DFT results

When the reaction Si-N + HF → Si-F + H-N of one molecule with one Si-N bond in hydrogenated amorphous silicon carbonitride (a-SiCN:H, 39 at.% H, Si36N22C28H54 cell) (at one 1.76 Å bond picked for a low transition state, with the attacked Si bonded to 1 H, 1 N and 2 C, and the leaving N to 3 Si at angles of 106° and 117° to the bond, at the transition state) is calculated with r2SCAN+rVV10 (remark: the glass is a bond-switching model; the highest of 2 saddles), the d(Si–N) between the attacked and leaving atoms is 1.87 Å, the distance between the attacked Si and the F of the molecule is 2.50 Å, the d(F_molecule–H_transferred) is 1.84 Å and the interatomic distance between the departing N and the migrating H is 1.05 Å. We ran r2SCAN+rVV10 on the reaction Si-N + H2O → Si-OH + H-N of one molecule with one Si-N bond in glassy Hf2Si2O5N2 (at one 1.69 Å bond picked as typical, with the attacked Si bonded to 2 O and 2 N, and the leaving N to 3 Si at angles of 120° and 151° to the bond, in the product) (remark: a learned potential made the glass; other bonds change too; the attacked bond doesn't fully break) and found that its d(Si–N) between the attacked and leaving atoms is 1.82 Å, its distance between the attacked Si and the O of the molecule is 1.73 Å, its d(O_molecule–H_transferred) is 2.71 Å and its interatomic distance between the departing N and the migrating H is 1.03 Å. When the reaction Si-N + H2S → Si-SH + H-N of one molecule with one Si-N bond in glassy Si3N4 (in the pre-reactive complex formed at one typical 1.74 Å bond, where the Si to be attacked has 4 N neighbours in the host and the leaving N binds 3 Si at 109° and 130° to that bond) is calculated with r2SCAN+rVV10 (remark: a learned potential made the glass; other bonds change too), the d(Si–N) between the attacked and leaving atoms is 1.73 Å, the distance between the attacked Si and the S of the molecule is 3.03 Å, the d(S_molecule–H_transferred) is 1.34 Å and the interatomic distance between the departing N and the migrating H is 2.48 Å. When the reaction Si-N + HF → Si-F + H-N of one molecule with one Si-N bond in amorphous SiOCN containing 11 atomic percent hydrogen (modeled as Si40O40N18C10H14) (at one 1.73 Å bond picked for a low transition state, with the attacked Si bonded to 3 O and 1 N, and the leaving N to 1 H and 2 Si at angles of 116° and 116° to the bond, with the molecule beside it, before it reacts) is calculated with r2SCAN+rVV10 (remark: the glass is a bond-switching model), the d(Si–N) between the attacked and leaving atoms is 1.77 Å, the distance between the attacked Si and the F of the molecule is 3.54 Å, the d(F_molecule–H_transferred) is 1.04 Å and the interatomic distance between the departing N and the migrating H is 1.45 Å. When the reaction Si-N + NH3 → Si-NH2 + H-N of one molecule with one Si-N bond in glassy Si2N2O (at one 1.76 Å bond picked for a low transition state, with the attacked Si bonded to 2 O and 2 N, and the leaving N to 3 Si at angles of 116° and 130° to the bond, at the transition state) is calculated with r2SCAN+rVV10 (remark: a learned potential made the glass), the d(Si–N) between the attacked and leaving atoms is 2.63 Å, the distance between the attacked Si and the N of the molecule is 1.80 Å, the d(N_molecule–H_transferred) is 1.04 Å and the interatomic distance between the departing N and the migrating H is 1.86 Å. When the reaction Si-N + NH3 → Si-NH2 + H-N of one molecule with one Si-N bond in amorphous hydrogenated silicon nitride (SiN:H) with 20 atomic percent hydrogen (simulation cell Si44N62H26) (at one 1.78 Å bond picked for a low transition state, with the attacked Si bonded to 1 H and 3 N, and the leaving N to 3 Si at angles of 107° and 120° to the bond, with the molecule beside it, before it reacts) is calculated with r2SCAN+rVV10 (remark: the glass is a bond-switching model), the d(Si–N) between the attacked and leaving atoms is 1.98 Å, the distance between the attacked Si and the N of the molecule is 1.97 Å, the d(N_molecule–H_transferred) is 1.02 Å and the interatomic distance between the departing N and the migrating H is 2.62 Å. We ran r2SCAN+rVV10 on the reaction Si-N + NH3 → Si-NH2 + H-N of one molecule with one Si-N bond in hydrogenated amorphous silicon carbonitride (a-SiCN:H, 21 at.% H, Si46N32C26H28 cell) (at one 1.79 Å bond picked for a low transition state and for a low product, with the attacked Si bonded to 1 H and 3 N, and the leaving N to 3 Si at angles of 89° and 120° to the bond, with the molecule beside it, before it reacts) (remark: the glass is a bond-switching model) and found that its d(Si–N) between the attacked and leaving atoms is 2.04 Å, its distance between the attacked Si and the N of the molecule is 1.93 Å, its d(N_molecule–H_transferred) is 1.03 Å and its interatomic distance between the departing N and the migrating H is 2.56 Å. We ran r2SCAN+rVV10 on the reaction Si-N + H2O → Si-OH + H-N of one molecule with one Si-N bond in glassy Si4O5N2 (at one 1.73 Å bond picked as typical, with the attacked Si bonded to 2 O and 2 N, and the leaving N to 3 Si at angles of 107° and 129° to the bond, in the product) (remark: a learned potential made the glass; the attacked bond doesn't fully break) and found that its d(Si–N) between the attacked and leaving atoms is 1.91 Å, its distance between the attacked Si and the O of the molecule is 1.72 Å, its d(O_molecule–H_transferred) is 2.00 Å and its interatomic distance between the departing N and the migrating H is 1.05 Å.